Simulation summary

C(O)–Mg(Hf) in m-hafnium oxide (charge -1, spin 1/2, on the O site with 3 Hf at a mean 2.08 Å, about C1 symmetry, nucleus: O with 1 C at 1.39 Å, 1 Mg at 2.12 Å and 2 Hf at 2.22 to 2.72 Å, 1.39 Å from the atom with the most spin) was studied in r2SCAN on HSE06 geometries (remark: this charge is never the stable one; in a test radical the isotropic part was over 25% off the all-electron value), where its a_iso(¹⁷O) equals -25.8 MHz and its anisotropic ¹⁷O hyperfine coupling constant b (A∥ = a + 2b) equals -17.0 MHz.
Within r2SCAN on HSE06 geometries, Ca(Al)–Zr(Al) in sapphire (alumina) (charge -1, spin 1/2, about C3 symmetry, nucleus: O with 4 Al at 1.83 to 1.99 Å, 4.36 Å from the atom with the most spin, mean of 3 alike) (remark: in a test radical the isotropic part was over 25% off the all-electron value) is found to have an a_iso(¹⁷O) of -1.16 MHz and an anisotropic ¹⁷O hyperfine coupling constant b (A∥ = a + 2b) of -0.22 MHz.
Within DD-PBE0 on HSE06 geometries, Al on Zr's site next to C on O's site in monoclinic ZrO2 (P21/c) (charge +2, spin 1/2, on the O site with 3 Zr at a mean 2.09 Å, about C1 symmetry, nucleus: O with 1 C at 1.34 Å and 2 Zr at 2.10 to 2.36 Å, 1.34 Å from the atom with the most spin) is found to have an a_iso(¹⁷O) of -9.18 MHz, an anisotropic ¹⁷O hyperfine coupling constant b (A∥ = a + 2b) of -18.6 MHz, an oxygen-17 quadrupole coupling constant (QCC) of -6.90 MHz and a Voronoi atomic spin population ρ of 0.111 electrons.